Q: What does HISS+SOC give for Pb$_3$Sn$_3$S$_4$TeSe (space group #8) (remark: doubtful: it includes the strain energy of another functional's geometry)?
A: The energy of mixing from Pb3Sn3S4Se2 and Pb3Sn3S4Te2 in the P3m1 structure is 4.145 meV/atom.